{"compound": "wurtzite GaN alloyed with Be at 4.17% of the metal sites and O at 4.17% of the non-metal sites", "system": "σ = 0, single SQS configuration, Ga46Be2N46O2", "method": "r2SCAN+rVV10", "remark": "not checked against measurements", "ε⊥(0) relative to c at fixed strain": 9.92, "static k value along c at fixed strain": 10.60}
{"compound": "wurtzite Al0.75Sc0.25N with Zn on 8.33% of the cation sites and Ti on 8.33% of the cation sites", "system": "stress-free, one quasi-random Al28Sc12Ti4Zn4N48 cell", "method": "DFT-r2SCAN", "ε⊥(0) relative to c at fixed strain": 10.13, "static k value along c at fixed strain": 14.08}
{"compound": "wurtzite ZnO with Be on 8.33% of the cation sites", "system": "(0001) film at -2% biaxial strain, one quasi-random Zn44Be4O48 cell", "method": "DFT-PBEsol", "remark": "not checked against measurements", "ε⊥(0) relative to c at fixed strain": 9.31, "static k value along c at fixed strain": 10.10}
{"compound": "wurtzite BeO doped with 41.7% Mg on the cation sites", "system": "σ = 0, single SQS configuration, Be28Mg20O48", "method": "r2SCAN+rVV10", "remark": "not checked against measurements", "ε⊥(0) relative to c at fixed strain": 8.52, "static k value along c at fixed strain": 9.42, "ε∞ perpendicular to c": 2.91, "optical dielectric constant along the c-axis": 2.95}
{"compound": "wurtzite GaN doped with 33.3% Y on the cation sites", "system": "(0001)-oriented film at -2% biaxial strain, single Ga32Y16N48 special quasirandom structure", "method": "DFT (LDA)", "remark": "not checked against measurements", "ε⊥(0) relative to c at fixed strain": 11.78, "static k value along c at fixed strain": 13.93}
{"compound": "Mg and Hf co-doped wurtzite AlN (8.33% and 8.33% of cation sites, respectively)", "system": "(0001)-oriented film at +2% biaxial strain, single Al40Mg4Hf4N48 special quasirandom structure", "method": "r2SCAN+rVV10", "remark": "not checked against measurements", "ε⊥(0) relative to c at fixed strain": 8.65, "static k value along c at fixed strain": 11.53}
{"compound": "wurtzite Ga0.75Sc0.25N doped with 16.7% La on the cation sites", "system": "σ = 0, single SQS configuration, Ga28Sc12La8N48", "method": "r2SCAN+rVV10", "remark": "not checked against measurements", "ε⊥(0) relative to c at fixed strain": 13.88, "static k value along c at fixed strain": 16.99}
{"compound": "wurtzite GaN with Be on 8.33% of the cation sites and Sn on 8.33% of the cation sites", "system": "stress-free, one quasi-random Ga40Be4Sn4N48 cell", "method": "DFT-HSE06", "remark": "not checked against measurements", "ε⊥(0) relative to c at fixed strain": 9.81, "static k value along c at fixed strain": 11.04}
{"compound": "wurtzite Al0.67Sc0.33N with La on 8.33% of the cation sites", "system": "(0001) film at +3% biaxial strain, one quasi-random Al28Sc16La4N48 cell", "method": "r2SCAN+rVV10", "remark": "not checked against measurements", "ε⊥(0) relative to c at fixed strain": 11.69, "static k value along c at fixed strain": 17.97}
{"compound": "Ga and Gd co-doped wurtzite AlN (12.5% and 12.5% of cation sites, respectively)", "system": "σ = 0, single SQS configuration, Al36Ga6Gd6N48", "method": "DFT-HSE06", "ε⊥(0) relative to c at fixed strain": 9.14, "static k value along c at fixed strain": 10.86}
{"compound": "Ca and Ta co-doped wurtzite GaN (8.33% and 4.17% of cation sites, respectively)", "system": "σ = 0, single SQS configuration, Ga42Ca4Ta2N48", "method": "DFT (LDA)", "remark": "not checked against measurements", "ε⊥(0) relative to c at fixed strain": 10.45, "static k value along c at fixed strain": 11.62}
{"compound": "wurtzite Al0.75Sc0.25N doped with 4.17% Gd on the cation sites", "system": "σ = 0, single SQS configuration, Al34Sc12Gd2N48", "method": "DFT-r2SCAN", "ε⊥(0) relative to c at fixed strain": 9.50, "static k value along c at fixed strain": 12.52}